Relaxed structures from a DFT study of P on In's site near the interface of Al2O3 on In-terminated InP(001)

They can include metastable forms and reference structures, such as a clean host or a free molecule. Learned potentials proposed many of the starting structures, and made any amorphous part.

A periodic cell (Al58H2In55O98P49, charge -1, net moment 1 μB), relaxed in r2SCAN:
262
Lattice="11.8136 0 0 0 11.8136 0 0.3338 0.4991 31.6408" pbc="T T T"
In 0.498 0.141 0.072
In 8.968 3.061 0.132
O 7.881 10.86 0.109
In 2.75 3.312 0.219
In 11.501 6.293 0.156
In 6.053 0.045 0.432
In 8.91 9.231 0.897
In 2.921 9.085 0.99
P 4.52 4.744 1.539
P 7.414 1.777 1.695
P 10.286 4.637 1.683
P 1.55 1.707 1.815
P 1.358 7.394 1.832
P 7.312 7.478 1.756
P 10.645 10.768 1.848
P 4.547 10.622 2.033
In 5.899 3.268 3.144
In 8.969 0.295 3.196
In 11.819 3.183 3.183
In 3.067 6.056 3.213
In 8.848 6.079 3.246
In 0.046 9.094 3.307
In 2.975 0.313 3.389
In 5.975 8.971 3.369
P 10.381 1.746 4.743
P 4.557 1.753 4.734
P 1.562 4.589 4.674
P 7.396 4.617 4.735
P 10.375 7.554 4.703
P 7.519 10.542 4.669
P 4.436 7.547 4.779
P 1.563 10.527 4.787
In 6.018 0.191 6.168
In 11.853 0.214 6.2
In 3.021 3.154 6.221
In 8.896 3.171 6.233
In 0.094 6.09 6.158
In 5.961 6.091 6.244
In 8.94 9.056 6.202
In 3.014 9.056 6.275
P 7.463 1.648 7.692
P 1.554 1.656 7.675
P 4.496 4.606 7.707
P 10.432 4.63 7.657
P 1.534 7.547 7.692
P 7.462 7.583 7.677
P 4.546 10.53 7.667
P 10.409 10.522 7.68
In 3.037 0.162 9.148
In 8.973 6.112 9.146
In 8.939 0.172 9.185
In 5.981 3.119 9.18
In 11.89 3.137 9.158
In 3.026 6.081 9.183
In 5.993 9.048 9.184
In 11.865 9.024 9.17
P 4.517 1.612 10.626
P 10.442 1.641 10.636
P 1.542 4.611 10.644
P 7.509 4.61 10.589
P 4.529 7.537 10.635
P 1.549 10.495 10.609
P 10.425 7.548 10.675
P 7.483 10.496 10.662
In 3.018 3.09 12.077
In 8.977 3.151 12.098
In 6.071 6.083 12.11
In 2.99 8.981 12.085
In 11.894 11.946 12.134
In 6.008 11.978 12.143
In 11.918 6.08 12.185
In 8.937 9.009 12.177
P 4.601 4.508 13.46
P 4.499 10.428 13.506
P 1.545 1.646 13.58
P 7.522 1.674 13.555
P 10.431 4.586 13.639
P 10.435 10.471 13.635
P 1.591 7.539 13.66
P 7.489 7.531 13.668
In 3.069 11.933 14.95
In 3.262 6.032 14.964
In 11.833 3.046 15.135
In 6.035 3.124 15.06
In 5.868 8.963 15.113
In 8.939 11.989 15.07
In 9.028 6.082 15.191
In 11.849 8.95 15.191
P 1.826 4.403 16.338
P 4.766 1.341 16.401
P 7.295 10.642 16.449
P 1.44 10.714 16.506
P 7.491 4.537 16.624
P 4.402 7.527 16.596
P 10.39 1.572 16.672
P 10.581 7.401 16.779
In 3.125 2.672 17.638
In 8.854 9.03 17.554
In 6.269 6.429 17.827
P 2.771 9.641 17.97
In 8.85 2.972 18.144
In 0.294 0.393 18.237
In 1.257 5.856 18.299
O 1.663 8.495 18.294
In 6.123 12.067 18.412
O 7.292 8.051 18.605
O 1.5 1.989 18.823
O 4.378 3.352 19.14
O 7.765 1.397 19.155
H 9.622 3.949 19.34
O 2.626 10.572 19.264
O 8.513 10.236 19.37
O 4.411 0.758 19.749
O 3.218 5.995 19.65
Al 0.798 8.379 19.818
O 5.586 10.244 19.834
O 5.962 5.881 19.91
Al 7.063 9.262 19.881
O 0.693 4.575 19.971
Al 4.521 4.861 19.952
O 11.083 9.218 19.958
O 11.483 11.684 20.154
Al 1.1 2.893 20.269
Al 9.956 10.677 20.323
Al 4.002 10.96 20.339
Al 4.377 2.284 20.731
O 11.802 7.107 20.865
Al 7.91 1.454 20.953
O 11.372 2.443 21.011
O 2.218 8.403 20.966
O 6.221 2.245 21.139
Al 3.025 6.869 21.144
O 9.467 0.499 21.334
O 2.571 2.919 21.251
Al 0.41 5.523 21.4
O 7.086 8.255 21.393
Al 6.137 6.726 21.483
O 4.688 4.078 21.556
Al 10.784 8.443 21.627
O 8.487 3.1 21.714
O 9.434 9.707 21.741
Al 11.317 0.772 21.776
O 3.16 10.688 21.97
Al 10.218 3.276 22.114
Al 6.676 3.715 22.128
O 2.083 5.687 22.144
O 4.483 6.941 22.102
O 7.237 11.988 22.138
O 4.232 1.196 22.334
O 10.839 4.939 22.353
O 6.86 5.485 22.538
Al 2.09 9.314 22.526
O 1.177 0.912 22.552
Al 3.023 4.094 22.574
O 0.265 9.185 22.643
O 9.714 7.449 22.662
Al 8.309 8.646 22.732
Al 5.9 1.112 22.811
Al 8.883 11.522 23
Al 2.806 12.164 22.992
O 10.773 11.542 23.26
O 10.916 2.384 23.475
O 6.427 2.726 23.584
Al 10.152 6.047 23.621
O 1.542 3.758 23.74
O 2.787 8.125 23.703
Al 0.955 2.073 23.94
O 4.088 4.76 23.866
Al 3.731 6.578 23.947
O 8.416 10.043 23.933
Al 11.737 10.312 23.998
O 8.741 1.151 24.144
O 7.505 7.753 24.073
Al 7.124 6.059 24.247
O 1.749 10.382 24.217
O 8.845 5.235 24.444
O 2.731 1.264 24.535
O 6.066 0.476 24.587
O 11.63 6.391 24.563
Al 7.249 1.775 24.8
Al 1.099 5.132 24.844
O 5.227 6.875 24.834
Al 10.214 1.665 25.078
Al 2.337 8.987 25.191
Al 8.093 8.992 25.337
O 12.004 1.444 25.405
Al 4.97 4.549 25.372
O 6.701 4.798 25.42
O 2.532 5.99 25.357
O 10.935 9.605 25.399
O 6.288 9.604 25.617
O 9.381 7.635 25.771
Al 8.436 4.163 25.893
Al 11.293 7.799 25.857
O 10.129 3.347 25.981
Al 5.346 8.185 26.037
Al 3.633 1.406 26.053
O 4.554 2.969 26.125
Al 6.019 11.283 26.052
O 7.739 2.535 26.253
O 1.183 8.341 26.34
O 3.663 8.765 26.314
O 0.978 4.305 26.43
O 9.667 0.497 26.482
O 4.507 11.831 26.749
O 8.535 9.76 26.929
Al 10.21 10.553 26.88
Al 0.703 0.995 26.987
O 4.439 5.337 26.985
Al 2.564 5.105 27.119
Al 11.355 3.609 27.23
O 11.047 6.554 27.181
Al 9.281 6.669 27.238
O 6.521 7.473 27.224
O 12.01 11.195 27.23
O 2.341 1.452 27.306
O 8.593 5.076 27.437
O 6.881 12.115 27.407
Al 8.371 1.317 27.587
Al 2.549 8.111 27.705
Al 4.761 3.657 27.88
O 11.496 2.014 28.038
O 1.884 6.45 28.08
Al 5.511 6.341 28.236
Al 7.628 8.881 28.275
O 3.019 3.811 28.354
O 10.778 9.437 28.411
Al 12.048 6.153 28.538
O 4.118 7.572 28.494
Al 5.346 12.185 28.536
O 4.842 2.091 28.621
O 6.111 4.641 28.62
O 6.065 9.7 28.647
O 8.806 7.491 28.669
O 8.521 2.699 28.762
O 11.639 4.45 28.809
O 1.969 9.542 28.825
Al 0.375 10.38 28.758
Al 3.025 1.934 28.936
Al 7.839 4.277 28.901
O 9.183 12.145 29.03
O 3.652 11.959 29.341
Al 10.636 1.236 29.412
Al 5.13 8.559 29.556
Al 9.992 8.413 29.679
O 11.451 7.126 29.797
O 8.459 9.562 29.779
O 6.067 7.091 29.913
O 11.771 11.724 29.888
Al 2.987 10.509 29.959
Al 8.019 11.231 29.995
O 6.42 12.05 30.017
O 1.707 2.167 30.139
Al 0.542 3.511 30.165
O 8.091 4.852 30.604
O 10.887 2.5 30.714
O 4.127 9.368 30.699
H 4.258 3.011 30.843
O 1.266 4.754 31.185
O 10.364 8.447 31.43
O 2.081 10.831 31.422
In 6.767 6.224 31.636

A periodic cell (Al58H2In55O98P49), relaxed in r2SCAN:
262
Lattice="11.8136 0 0 0 11.8136 0 0.3338 0.4991 31.6408" pbc="T T T"
In 6.438 5.708 0.004
In 0.494 0.135 0.072
In 8.972 3.05 0.15
O 7.884 10.853 0.108
In 2.749 3.296 0.223
In 11.504 6.28 0.164
In 6.053 0.033 0.431
In 8.905 9.218 0.895
In 2.917 9.076 0.991
P 4.517 4.727 1.549
P 7.411 1.761 1.705
P 10.287 4.627 1.697
P 1.546 1.694 1.822
P 1.357 7.384 1.841
P 7.311 7.464 1.764
P 10.641 10.752 1.854
P 4.547 10.61 2.037
In 8.962 0.273 3.201
In 5.891 3.247 3.151
In 11.813 3.164 3.19
In 3.059 6.038 3.219
In 8.841 6.062 3.255
In 0.037 9.076 3.313
In 2.969 0.294 3.391
In 5.967 8.953 3.371
P 4.546 1.734 4.747
P 1.551 4.572 4.687
P 7.386 4.598 4.746
P 10.367 7.534 4.718
P 7.509 10.522 4.682
P 10.373 1.726 4.752
P 4.428 7.53 4.788
P 1.555 10.509 4.796
In 6.003 0.167 6.175
In 11.841 0.191 6.204
In 3.005 3.134 6.226
In 8.883 3.146 6.235
In 0.075 6.063 6.171
In 5.945 6.069 6.247
In 8.926 9.031 6.208
In 3.004 9.034 6.278
P 1.538 1.635 7.689
P 7.45 1.624 7.705
P 4.479 4.585 7.721
P 10.408 4.601 7.681
P 1.526 7.52 7.701
P 7.443 7.558 7.691
P 4.53 10.507 7.686
P 10.397 10.497 7.692
In 3.019 0.144 9.155
In 5.963 3.094 9.178
In 11.868 3.105 9.169
In 3.007 6.055 9.194
In 8.934 6.075 9.158
In 5.973 9.018 9.192
In 11.854 8.993 9.164
In 8.921 11.954 9.186
P 4.505 1.592 10.642
P 7.457 4.589 10.627
P 1.532 10.464 10.618
P 10.419 1.602 10.658
P 1.521 4.58 10.662
P 4.51 7.508 10.661
P 10.411 7.51 10.67
P 7.464 10.468 10.678
In 3.01 3.071 12.083
In 8.939 3.115 12.092
In 2.983 8.972 12.092
In 11.868 11.893 12.138
In 5.989 11.953 12.148
In 6.002 6.039 12.16
In 11.881 6.043 12.182
In 8.92 8.958 12.153
P 4.497 10.403 13.535
P 1.557 1.576 13.564
P 7.49 1.655 13.582
P 4.49 4.519 13.561
P 10.41 4.527 13.645
P 10.406 10.399 13.649
P 1.561 7.518 13.655
P 7.481 7.495 13.678
In 3.069 11.902 14.981
In 8.919 11.936 15.046
In 11.875 2.982 15.077
In 5.968 3.093 15.062
In 3.132 6.06 15.086
In 5.873 8.93 15.118
In 8.945 5.978 15.159
In 11.888 8.931 15.184
P 4.662 1.403 16.462
P 1.576 4.511 16.463
P 7.276 10.636 16.465
P 1.438 10.659 16.535
P 10.474 1.44 16.628
P 4.412 7.538 16.633
P 7.391 4.543 16.665
P 10.495 7.373 16.757
In 8.828 9.055 17.626
In 3.051 2.842 17.669
In 8.792 2.818 17.884
In 6.221 6.461 17.93
P 2.731 9.513 17.974
In 11.632 5.339 18.083
In 0.367 0.34 18.305
O 1.641 8.368 18.298
H 10.113 4.277 18.441
In 6.067 12.1 18.431
O 7.285 8.075 18.664
O 1.473 2.021 18.826
O 7.793 1.424 19.13
O 4.406 3.354 19.149
O 2.599 10.473 19.263
O 8.518 10.27 19.401
O 3.373 6.046 19.673
O 4.355 0.748 19.754
Al 0.85 8.437 19.845
O 5.575 10.266 19.836
O 0.657 4.63 19.912
Al 7.06 9.302 19.933
O 11.113 9.266 19.938
Al 4.57 4.862 19.98
O 6.071 5.823 19.972
O 11.512 11.716 20.205
Al 1.091 2.939 20.266
Al 3.969 10.941 20.337
Al 9.978 10.716 20.351
Al 4.374 2.285 20.733
O 11.79 7.11 20.73
Al 7.929 1.475 20.946
O 11.35 2.492 20.975
O 2.236 8.398 20.998
O 6.235 2.233 21.111
Al 3.086 6.876 21.129
O 2.562 2.977 21.234
O 9.478 0.52 21.337
Al 0.448 5.571 21.373
O 7.091 8.279 21.421
Al 6.162 6.736 21.524
O 8.513 3.145 21.632
O 4.719 4.056 21.579
Al 10.788 8.447 21.592
O 9.451 9.706 21.734
Al 11.318 0.833 21.821
O 3.149 10.699 21.97
Al 10.229 3.317 22.114
Al 6.655 3.731 22.106
O 2.094 5.706 22.115
O 4.514 6.966 22.146
O 7.252 11.99 22.119
O 4.238 1.216 22.331
O 10.876 4.974 22.334
O 1.195 0.956 22.545
Al 3.032 4.122 22.581
O 6.877 5.485 22.564
O 9.736 7.445 22.635
O 0.269 9.161 22.628
Al 2.099 9.313 22.552
Al 8.334 8.65 22.744
Al 5.913 1.111 22.801
Al 2.813 0.367 22.988
Al 8.889 11.533 23.008
O 10.783 11.542 23.258
O 10.93 2.366 23.434
O 6.46 2.722 23.554
Al 10.175 6.063 23.627
O 1.555 3.78 23.743
O 2.803 8.138 23.727
O 4.1 4.783 23.868
O 8.434 10.047 23.935
Al 0.991 2.09 23.955
Al 3.761 6.604 23.965
Al 11.731 10.294 23.989
O 8.754 1.168 24.129
O 7.533 7.75 24.076
O 1.741 10.379 24.208
Al 7.152 6.057 24.263
O 8.873 5.229 24.437
O 2.74 1.276 24.534
O 6.082 0.478 24.573
O 11.652 6.406 24.565
Al 7.258 1.783 24.794
Al 1.119 5.149 24.86
O 5.251 6.877 24.868
Al 10.226 1.664 25.076
Al 2.345 9.002 25.21
Al 8.106 8.993 25.346
O 12.015 1.457 25.4
Al 4.982 4.576 25.381
O 6.722 4.792 25.424
O 2.554 6.002 25.371
O 10.942 9.6 25.398
O 6.302 9.604 25.618
O 9.396 7.628 25.774
Al 8.458 4.16 25.895
Al 11.308 7.803 25.872
O 10.151 3.348 25.964
Al 6.027 11.286 26.044
Al 3.643 1.42 26.057
O 4.566 2.984 26.118
Al 5.358 8.194 26.068
O 7.758 2.532 26.248
O 3.674 8.783 26.327
O 0.994 4.311 26.436
O 1.194 8.349 26.354
O 9.677 0.493 26.468
O 4.514 11.836 26.735
O 8.55 9.756 26.934
Al 10.222 10.553 26.886
Al 0.709 0.999 26.987
O 4.457 5.343 26.999
Al 2.581 5.11 27.134
Al 11.366 3.614 27.231
O 11.065 6.552 27.186
Al 9.299 6.665 27.246
O 6.546 7.475 27.239
O 12.019 11.197 27.228
O 2.348 1.461 27.304
O 8.618 5.068 27.439
O 6.888 12.115 27.398
Al 8.382 1.308 27.581
Al 2.563 8.116 27.718
Al 4.778 3.66 27.883
O 11.497 2.016 28.033
O 1.9 6.454 28.092
Al 5.533 6.34 28.25
Al 7.645 8.874 28.284
O 3.036 3.813 28.36
O 10.793 9.433 28.413
Al 12.064 6.153 28.547
O 4.14 7.579 28.492
Al 5.356 12.185 28.534
O 4.852 2.089 28.612
O 6.134 4.636 28.622
O 8.824 7.485 28.677
O 6.084 9.697 28.657
O 8.55 2.69 28.755
O 11.65 4.449 28.812
O 1.98 9.547 28.83
Al 0.386 10.384 28.76
Al 3.035 1.937 28.938
Al 7.861 4.266 28.904
O 9.19 12.131 29.017
O 3.663 11.96 29.338
Al 10.632 1.242 29.409
Al 5.146 8.56 29.567
Al 10.01 8.408 29.686
O 11.468 7.127 29.804
O 8.477 9.556 29.787
O 6.076 7.086 29.925
O 11.772 11.729 29.886
Al 2.999 10.513 29.964
Al 8.027 11.224 29.994
O 6.431 12.052 30.013
O 1.714 2.168 30.139
Al 0.544 3.508 30.171
O 8.101 4.836 30.611
O 10.889 2.497 30.718
O 4.136 9.369 30.704
H 4.262 2.993 30.851
O 1.267 4.748 31.195
O 10.367 8.431 31.44
O 2.087 10.832 31.424

A periodic cell (Al58H2In55O98P49, charge +1, net moment 1 μB), relaxed in r2SCAN:
262
Lattice="11.8136 0 0 0 11.8136 0 0.3338 0.4991 31.6408" pbc="T T T"
In 0.513 0.137 0.064
In 8.974 3.049 0.134
O 7.894 10.846 0.11
In 2.751 3.31 0.221
In 11.491 6.292 0.155
In 6.06 0.028 0.427
In 8.919 9.224 0.914
In 2.932 9.071 0.986
P 4.515 4.755 1.545
P 7.407 1.771 1.697
P 10.277 4.638 1.692
P 1.542 1.71 1.825
P 1.348 7.398 1.836
P 7.306 7.483 1.773
P 10.648 10.774 1.859
P 4.543 10.624 2.036
In 5.888 3.269 3.135
In 8.96 0.298 3.195
In 11.809 3.188 3.183
In 3.051 6.061 3.214
In 8.838 6.079 3.251
In 0.042 9.095 3.31
In 2.968 0.314 3.386
In 5.963 8.979 3.374
P 4.538 1.766 4.745
P 1.535 4.607 4.693
P 7.373 4.624 4.746
P 10.357 7.565 4.718
P 7.496 10.56 4.688
P 10.36 1.759 4.756
P 4.406 7.568 4.793
P 1.548 10.537 4.8
In 5.995 0.213 6.175
In 11.834 0.224 6.191
In 2.996 3.168 6.214
In 8.87 3.183 6.234
In 5.929 6.106 6.23
In 11.875 6.103 6.172
In 8.917 9.07 6.198
In 2.988 9.072 6.291
P 1.521 1.678 7.684
P 7.429 1.677 7.725
P 4.461 4.631 7.716
P 10.385 4.65 7.69
P 1.496 7.569 7.728
P 7.42 7.605 7.681
P 10.381 10.543 7.691
P 4.508 10.568 7.698
In 8.899 6.129 9.148
In 3.004 0.214 9.16
In 8.921 0.196 9.18
In 11.846 3.142 9.151
In 5.944 3.165 9.183
In 2.983 6.087 9.185
In 5.958 9.073 9.171
In 11.818 9.052 9.18
P 4.492 7.558 10.644
P 1.49 10.556 10.629
P 4.47 1.688 10.668
P 10.394 1.672 10.675
P 1.497 4.605 10.662
P 7.437 4.656 10.655
P 10.347 7.572 10.689
P 7.449 10.526 10.667
In 2.947 9.023 12.024
In 6.016 0.251 12.104
In 2.96 3.128 12.139
In 8.925 3.187 12.117
In 11.81 6.048 12.129
In 5.976 6.119 12.158
In 8.862 9.029 12.176
In 11.854 11.999 12.166
P 4.475 10.498 13.421
P 1.478 7.571 13.549
P 7.478 1.735 13.613
P 4.475 4.61 13.597
P 10.328 10.528 13.646
P 1.492 1.682 13.681
P 10.397 4.576 13.699
P 7.429 7.551 13.75
In 3.116 11.978 14.912
In 2.927 6.054 14.984
In 11.722 8.923 15.037
In 5.921 9.205 15.02
In 8.959 0.305 15.143
In 5.941 3.148 15.092
In 8.934 6.015 15.212
In 11.805 3.085 15.273
P 1.566 10.456 16.41
P 4.606 1.466 16.48
P 4.359 7.662 16.529
P 7.254 10.782 16.487
P 1.522 4.709 16.619
P 7.409 4.543 16.688
P 10.564 1.43 16.799
P 10.473 7.451 16.788
P 2.449 8.57 16.983
In 8.795 9.151 17.578
In 3.031 2.965 17.676
In 6.3 6.433 17.989
In 8.941 2.878 18.181
O 1.719 8.063 18.291
In 6.007 0.362 18.48
In 0.356 6.124 18.486
In 0.776 11.942 18.501
O 7.194 8.165 18.562
O 1.524 2.016 18.814
O 4.425 3.363 19.148
O 7.755 1.398 19.16
H 9.664 4.087 19.199
O 8.527 10.272 19.382
O 2.323 10.568 19.401
O 3.31 6.017 19.654
Al 1.32 9.151 19.723
O 4.275 0.751 19.752
O 11.38 9.311 19.815
O 5.495 10.271 19.791
O 0.648 4.576 19.91
Al 7.017 9.337 19.907
Al 4.54 4.86 20.005
O 6.021 5.857 19.976
O 11.522 11.743 20.25
Al 1.068 2.903 20.258
Al 10.026 10.708 20.325
Al 3.851 10.937 20.308
O 11.774 6.953 20.548
Al 4.34 2.279 20.755
Al 7.899 1.439 20.972
O 11.346 2.463 20.997
O 2.305 8.417 20.998
O 6.203 2.214 21.122
Al 3.042 6.847 21.131
O 2.546 2.962 21.23
O 9.454 0.465 21.35
Al 0.417 5.495 21.394
O 7.112 8.268 21.358
Al 10.951 8.35 21.412
Al 6.155 6.749 21.548
O 4.694 4.047 21.586
O 9.58 9.536 21.559
O 8.484 3.085 21.69
Al 11.312 0.824 21.873
O 3.179 10.68 22.012
Al 10.209 3.276 22.128
Al 6.652 3.699 22.128
O 2.065 5.684 22.121
O 4.49 6.925 22.126
O 7.225 11.975 22.145
O 4.214 1.22 22.349
O 10.88 4.906 22.378
O 6.867 5.461 22.545
O 1.202 0.927 22.569
Al 3.017 4.098 22.593
O 9.858 7.387 22.563
Al 8.459 8.581 22.637
O 0.325 9.106 22.567
Al 2.145 9.29 22.593
Al 5.883 1.091 22.83
Al 8.873 11.561 23.032
Al 2.815 12.154 23.016
O 10.772 11.485 23.249
O 10.92 2.293 23.429
O 6.427 2.703 23.578
Al 10.188 6.043 23.634
O 2.825 8.105 23.746
O 1.557 3.749 23.755
O 8.502 9.992 23.817
O 4.101 4.755 23.879
Al 11.72 10.215 23.938
Al 1.001 2.058 23.976
Al 3.777 6.574 23.985
O 7.599 7.714 23.976
O 8.738 1.155 24.162
Al 7.156 6.043 24.246
O 1.73 10.33 24.209
O 8.874 5.204 24.424
O 6.07 0.456 24.593
O 2.741 1.234 24.565
O 11.668 6.377 24.574
Al 7.235 1.771 24.824
O 5.295 6.886 24.824
Al 1.13 5.126 24.872
Al 10.225 1.65 25.101
Al 2.35 8.972 25.227
Al 8.139 8.967 25.261
O 12.015 1.458 25.421
Al 4.997 4.505 25.377
O 6.727 4.774 25.408
O 2.564 5.984 25.376
O 10.953 9.556 25.376
O 6.333 9.581 25.556
O 9.403 7.591 25.737
Al 8.462 4.149 25.89
Al 11.321 7.771 25.866
O 10.156 3.336 25.966
Al 5.376 8.187 26.041
Al 3.655 1.374 26.081
O 4.589 2.931 26.128
Al 6.043 11.247 26.057
O 7.761 2.526 26.264
O 3.69 8.756 26.329
O 1.007 4.288 26.445
O 1.202 8.322 26.369
O 9.685 0.477 26.478
O 4.526 11.789 26.753
O 8.558 9.735 26.869
Al 10.233 10.528 26.864
Al 0.718 0.979 26.997
O 4.47 5.309 26.979
Al 2.593 5.089 27.142
Al 11.375 3.596 27.235
O 11.063 6.536 27.185
Al 9.297 6.653 27.227
O 6.542 7.462 27.219
O 12.03 11.173 27.214
O 2.358 1.434 27.32
O 8.614 5.059 27.432
O 6.902 12.098 27.398
Al 8.387 1.3 27.596
Al 2.568 8.089 27.728
Al 4.792 3.634 27.891
O 11.507 2 28.041
O 1.901 6.429 28.099
Al 5.536 6.327 28.237
Al 7.636 8.874 28.233
O 3.052 3.793 28.365
O 10.783 9.431 28.4
Al 12.06 6.14 28.55
O 4.137 7.545 28.502
Al 5.36 12.147 28.536
O 4.865 2.061 28.619
O 6.135 4.628 28.627
O 8.817 7.487 28.645
O 6.055 9.694 28.59
O 8.55 2.688 28.768
O 11.649 4.436 28.815
O 1.98 9.525 28.833
Al 0.387 10.366 28.751
Al 3.047 1.917 28.95
Al 7.864 4.266 28.903
O 9.197 12.133 29.03
O 3.664 11.945 29.348
Al 10.646 1.228 29.417
Al 5.15 8.557 29.543
Al 9.988 8.409 29.667
O 8.45 9.553 29.745
O 11.456 7.125 29.797
O 6.101 7.097 29.906
O 11.787 11.713 29.881
Al 2.997 10.496 29.964
Al 8.037 11.219 29.996
O 6.432 12.02 30.016
O 1.723 2.162 30.15
Al 0.55 3.502 30.174
O 8.107 4.847 30.608
O 10.899 2.485 30.726
O 4.15 9.362 30.697
H 4.273 3.001 30.864
O 1.265 4.748 31.195
O 10.344 8.437 31.424
O 2.091 10.821 31.428
In 6.78 6.226 31.631
